First-principles data

[optB88-vdW on rev-vdW-DF2 geometries] clean nickel (111) surface, ordered monolayer of the phosphonic acid C11H26NO3P (R-PO(OH)2 → RPO3H* + ½ H2, R = 11-aminoundecyl), Γ = 3.21 molecules nm⁻², 1/cell (remark: not checked against measurements; uncertain by about 0.2 μB): change in the ferromagnetic slab's spin moment on coating = 0.3 μB per molecule